Calculated properties

compound	system	theory	remark	strain energy relative to the stress-free cell [meV per formula unit]	mean in-plane stress (positive if tensile) [GPa]
perovskite compound KNbO₃	(111)-oriented film under -2% biaxial strain, space group R3m	LDA	not checked against measurements	50.0	-6.7